When Ti9W9Re8Tc6 (space group #225) is calculated with DFT (PBEsol), the bulk modulus is 278 GPa.
When Au2Zn (space group #164) is calculated with r2SCAN meta-GGA, the bulk modulus is 133 GPa.
We ran r²SCAN+rVV10 on GaSn2Sb (space group #122) and found that its bulk modulus is 47 GPa.
When CaY2Sb3 (space group #71) is calculated with r2SCAN meta-GGA, the bulk modulus is 54 GPa.